Crystal  Symmetry  System  Method  Remark  Result
rock salt lead sulphide  -  Si interstitial (Si_i)  HSE06  a further charge may be stable; a lower state may be missing; this method missed its lab check  highest stable charge 4 e; lowest stable charge 0.00 e
beta-trisilicon tetranitride  P63/m, hexagonal  pair made of the H interstitial and the H interstitial (H_i–H_i), net spin moment: 1 μB for charge -1, 0 μB for charge -2, metastable defect configuration for charge -2  HISS  one charge is never the lowest (negative U); a lower electronic state was found; the pair isn't bound at some charges; such values missed their lab check  emission width at 0 K (hole capture at charge -2) 0.85 eV
interstitial H near the interface of ZrO2/SiO2 on Si(001)  -  0.7 Å into the amorphous SiO2 from interface 2, the first interface of SiO2 with ZrO2, bonded to 1 O at charge +1, bonded to 1 Si at charge -1  TASK  one site in one model; shallow levels aren't counted; includes a wider rearrangement of the stack; its depth differs with its charge  stable charge across the gap of Si -1 e
aqueous [WO(H2PO4)(OH)2(H2O)2]  -  distorted octahedral, doublet, ligand bound by 1 phosphoryl O, protonated at phosphoryl O ×2; ligand, in any protonation state: phosphate  ωB97M-V/SMD//B3LYP-D4 with no outer waters  -  intrinsic atomic orbital charge on W 1.92 e; intrinsic atomic orbital charge on the H2PO4 ligand -0.72 e; mean intrinsic atomic orbital charge per water ligand 0.16 e; mean intrinsic atomic orbital charge per hydroxide ligand -0.43 e; intrinsic atomic orbital charge on the oxo ligand -0.66 e; intrinsic atomic orbital charge on the most positive H 0.450 e
Al2O3 on InGaZnO4 (both amorphous)  -  model's 2 O atoms bonded to two Al and one Zn in the amorphous Al2O3 in a stack  PBEsol on HSE06 geometries  atoms' shifts narrowly missed their lab check; one small model of the interface  mean initial-state O 1s binding-energy shift (relative to the mean line inside the amorphous Al2O3) 0.14 eV; lowest initial-state O 1s binding-energy shift (relative to the mean line inside the amorphous Al2O3) 0.03 eV; highest initial-state O 1s binding-energy shift (relative to the mean line inside the amorphous Al2O3) 0.25 eV
4H-carborundum  -  pair made of Mg incorporated on the Si sublattice and a C self-interstitial (Mg_Si–C_i), 4H polytype, charge +1, spin 1/2, on the quasi-cubic site of Si, about Cs symmetry, nucleus: C with 4 Si at 1.88 to 1.89 Å, 4.14 Å from the atom with the most spin  HSE06  -  isotropic ¹³C hyperfine coupling a 20.1 MHz; axial ¹³C hyperfine coupling b (A∥ = a + 2b) 3.36 MHz; net spin on the atom (in its Voronoi cell) 0.032 electrons; net s spin on the atom (in its PAW sphere) 0.003 electrons; net p spin on the atom (in its PAW sphere) 0.018 electrons
gallium(III) arsenide  -  pair made of B incorporated on the Ga sublattice and a Ga vacancy defect (BGa–VGa), charge -1, spin 1, about Cs symmetry, nucleus: As with 4 Ga at 2.45 to 2.48 Å, 6.87 Å from the atom with the most spin, mean of 2 alike  r2SCAN on HSE06 geometries  the isotropic part lacks core polarization; in a test radical the isotropic part was over 25% off the all-electron value  isotropic ⁷⁵As hyperfine coupling a 11.3 MHz; axial ⁷⁵As hyperfine coupling b (A∥ = a + 2b) 8.63 MHz
α-cristobalite SiO2(101) with 2.4 trimethylsilyl-capped oxygen atoms and 2.4 OH groups per nm²  -  band of the symmetric C-H stretch of CH3 bonded to Si (3 modes per cell) at the reacting site before the step O-H* + HfCl4 → O-HfCl3* + HCl, cell area 1.6 nm²  PBEsol  not checked against measurements; one of several forms of this termination  infrared intensity (per cell, field normal to the surface) 4.3 km/mol